Calculated properties

Q: What does RPBE give for C_1 on Re(0001) (remark: not checked against measurements)?
A: The adsorption energy from the free atom (negative if bound) is -7.260 eV.